Computed values

At the r²SCAN level, a sheet of ZrSnSSe3 shows an ionization energy of 6.22 eV.
According to LDA, iridium zinc germanide (IrZn<sub>2</sub>Ge) [No. 194] (remark: doubtful: it includes the strain energy of another functional's geometry) has an E<sub>form</sub> of -0.22 eV/atom.
At the r²SCAN level, the Ti-Mo-Co compound TiMo<sub>4</sub>Co [No. 12] shows an average volume per atom of 15.0 A^3/atom.
According to r²SCAN, calcium molybdenum oxide (Ca<sub>3</sub>MoO<sub>6</sub>) [No. 12] (remark: doubtful) has a harmonic mean of the directional hole effective masses of 4.706 mₑ.